Simulation summary

SiH<sub>2</sub>CH<sub>3</sub> adsorbed at Co/Si-terminated CoSi(100) with 0.6 nm⁻² of pre-adsorbed iPr-dad, 1.56 nm² cell, iPr-dad: 1,4-diisopropyl-1,4-diazabutadiene
functional: rev-vdW-DF2
shortest bond from adsorbate Si to surface Co: 2.28 Å
shortest bond from adsorbate Si to surface Si: 2.79 Å
shortest bond from adsorbate H to surface Co: 1.57 Å
C-H bond length within the adsorbate: 1.10 Å
C-Si bond length within the adsorbate: 1.89 Å
longest Si-H bond length within the adsorbate: 1.78 Å